Simulation summary

At the AK13 level, a Ni-on-Ta substitution in fergusonite LuO4Ta (C2/c) (on 1 of 4 sublattice sites) shows a calculated largest eigenvalue gap in the neighborhood of the Fermi level of 2.276 eV and a calculated HOMO-LUMO gap of 0.154 eV.
At the ωB97X level, Si substituting for Ge in BeHgGeSe4 (I-4) (1 in 5) shows a calculated largest eigenvalue gap in the neighborhood of the Fermi level of 5.986 eV and a calculated HOMO-LUMO gap of 5.986 eV.
According to r²SCAN50, a neutral vacancy on the Cs sublattice in Cl6Cs2TiTl (R-3) (30 atoms per supercell) (remark: doubtful) has a calculated largest eigenvalue gap in the neighborhood of the Fermi level of 3.551 eV.
Experimentally, undoped O2Zr (tetragonal, P42/nmc) has a band gap of 5.8 eV. According to r2SCAN, a Mn-on-Zr substitution in t-O2Zr (on 1 of 8 sublattice sites) has a calculated largest eigenvalue gap in the neighborhood of the Fermi level of 2.225 eV and a calculated HOMO-LUMO gap of 2.225 eV.
According to TASK, a two-dimensional crystal of S7Se3W5 has a calculated largest eigenvalue gap in the neighborhood of the Fermi level of 2.097 eV and a calculated HOMO-LUMO gap of 2.097 eV.
At the DD-r²SCANH level, a neutral vacancy on the Cs sublattice (site 2 of 2) in As2Cs2LiNa3 (Pm) (32 atoms per supercell) shows a calculated largest eigenvalue gap in the neighborhood of the Fermi level of 0.807 eV and a maximum spin magnetic moment on a single atom of 0.109 μ_B.
In experiments on Pb0.5Sr0.5TiO3 (alloy), the optical gap is 3.55 eV (film). At the DSH level, SrPbTi2O6 (P-1) shows a calculated largest eigenvalue gap in the neighborhood of the Fermi level of 4.774 eV and a calculated HOMO-LUMO gap of 4.774 eV.
In the lab, undoped O2Te (α, P41212) shows an optical gap of 3.75 eV. At the HSE06 level, a Pd-on-Te substitution in α-O2Te (on 1 of 8 sublattice sites) shows a calculated largest eigenvalue gap in the neighborhood of the Fermi level of 1.685 eV and a calculated HOMO-LUMO gap of 1.655 eV.
At the AM05 level, an In-on-Sn substitution (site 2 of 2) in GeO8Sn3 (C222) (on 1 of 9 sublattice sites) shows a calculated largest eigenvalue gap in the neighborhood of the Fermi level of 1.573 eV and a calculated HOMO-LUMO gap of 0.000 eV.
When undoped CdCu2S4Si (orthorhombic, Pmn21) is measured, the band gap is 2.45 eV. According to HSE03, a Te-on-Si substitution in wurtz-stannite CdCu2S4Si (on 1 of 4 sublattice sites) has a calculated largest eigenvalue gap in the neighborhood of the Fermi level of 1.224 eV and a calculated HOMO-LUMO gap of 1.224 eV.
At the r²SCANh level, C40 MoSi2 shows a calculated largest eigenvalue gap in the neighborhood of the Fermi level of 0.605 eV and a calculated HOMO-LUMO gap of 0.605 eV.
At the HSE06 level, tetragonal scheelite BiVO4 (I41/a) shows a calculated largest eigenvalue gap in the neighborhood of the Fermi level of 3.289 eV and a calculated HOMO-LUMO gap of 3.289 eV.
At the DD-r²SCANH level, Ga2AlP2As (P3m1) shows a calculated largest eigenvalue gap in the neighborhood of the Fermi level of 2.113 eV and a calculated HOMO-LUMO gap of 2.113 eV.
At the HSE12s level, a neutral vacancy on the H sublattice in Br2CoH4O2 (C2/m) (27 atoms per supercell) (remark: doubtful) shows a calculated largest eigenvalue gap in the neighborhood of the Fermi level of 2.610 eV.
Experiment gives undoped O2Ti (phase not stated) a band gap of 3.04 eV. At the B3LYP level, an In-on-Ti substitution in ramsdellite O2Ti (on 1 of 8 sublattice sites) shows a calculated largest eigenvalue gap in the neighborhood of the Fermi level of 2.393 eV, a calculated HOMO-LUMO gap of 1.754 eV, a total spin moment m_s of the cell of 1 μ_B and a maximum spin magnetic moment on a single atom of 0.725 μ_B.
At the r²SCAN0 level, Al4AsPSb2 (Amm2) shows a calculated largest eigenvalue gap in the neighborhood of the Fermi level of 2.056 eV and a calculated HOMO-LUMO gap of 2.056 eV.
At the HSE06 level, Ga3In5N8 (Pm) shows a calculated largest eigenvalue gap in the neighborhood of the Fermi level of 1.302 eV and a calculated HOMO-LUMO gap of 1.302 eV.
In experiments on undoped AgAlO2 (orthorhombic β, Pna21), the band gap is 2.95 eV. At the HSE06 level, a P-on-Al substitution in beta-AgAlO2 (on 1 of 8 sublattice sites) shows a calculated largest eigenvalue gap in the neighborhood of the Fermi level of 1.805 eV and a calculated HOMO-LUMO gap of 0.000 eV.
According to PBEsol, a Tl-on-Cd substitution (site 1 of 3) in Cd2MgSe3 (C2/m) (on 1 of 12 sublattice sites) (remark: doubtful: the k-points may have missed a band edge, or a crossing of bands) has a calculated largest eigenvalue gap in the neighborhood of the Fermi level of 0.421 eV.
According to HSE06, Zn7Se6Te (Imm2) has a calculated largest eigenvalue gap in the neighborhood of the Fermi level of 1.984 eV and a calculated HOMO-LUMO gap of 1.984 eV.
At the PBEsol level, a neutral vacancy on the O sublattice (site 2 of 4) in Ge2LaO7Sc (C2) (33 atoms per supercell) shows a calculated largest eigenvalue gap in the neighborhood of the Fermi level of 3.019 eV and a calculated HOMO-LUMO gap of 3.019 eV.
At the HSEsol level, a P-on-S substitution (next to 3 Sn) in Mo2S5Se3Sn2 (Cm) (on 1 of 15 sublattice sites) shows a calculated largest eigenvalue gap in the neighborhood of the Fermi level of 0.313 eV and a calculated HOMO-LUMO gap of 0.000 eV.
According to HSE06, a Co-on-Ca substitution in cubic CaO3Si perovskite (25% Co doping) (remark: doubtful: the cell's symmetry or starting geometry may have kept it from a lower structure) has a calculated largest eigenvalue gap in the neighborhood of the Fermi level of 3.882 eV, a calculated HOMO-LUMO gap of 3.882 eV and a maximum spin magnetic moment on a single atom of 2.817 μ_B.
According to HSE06, a Te-on-S substitution (site 1 of 2) in GaO2PS2 (P1) (on 1 of 12 sublattice sites) has a calculated largest eigenvalue gap in the neighborhood of the Fermi level of 3.754 eV and a calculated HOMO-LUMO gap of 3.754 eV.